First-principles data

At the transition-state theory on r²SCAN+rVV10 level, the reaction [C4H11O2Si]* + Ru(tmm)(CO)3 → [C4H11O2Si]Ru(tmm)(CO)2* + CO (Ru(tmm)(CO)3 = tricarbonyl(trimethylenemethane)ruthenium) at a full inhibitor layer of butyltrihydroxysilane (bound by Si(nBu)(OH)3 + H* → SiC4H11O2* + H2O; 2.8 per nm²), less one molecule per cell, on amorphous SiO2 film surface with an areal OH density of 4.1/nm² (at a gas pressure of 10 Pa, in a 1.45 nm² simulation cell) (remark: not checked against measurements; from a constrained structure, not a true saddle; one patch of a glass that a learned potential made; the slab has a lower form; with estimated vibrations) shows a log10 of the forward prefactor in s⁻¹ at 250 °C, with the adsorbed state as the initial state of 11.9 and a log10 k_fwd (k_fwd in s⁻¹, adsorbed reactant) at 250 °C of -5.3. According to transition-state theory on r²SCAN+rVV10, the reaction N-H* + MoO2Cl2 → N-MoO2Cl* + HCl at a full inhibitor layer of butyltrihydroxysilane (bound by Si(nBu)(OH)3 + NH2* → SiC4H11O3* + NH3; 3.4 per nm²) on amorphous Si3N4, surface groups: 4.3 NH2/nm² + 4.3 NH/nm² (at a gas pressure of 10 Pa, in a 1.16 nm² simulation cell) (remark: not checked against measurements; an unconfirmed saddle; its edge-sharing tetrahedra may be unusually reactive; one patch of a glass that a learned potential made; the slab has a lower form; with estimated vibrations) has a log10 of the forward prefactor in s⁻¹ at 400 °C, with the adsorbed state as the initial state of 13.2 and a log10 k_fwd (k_fwd in s⁻¹, adsorbed reactant) at 400 °C of -3.5.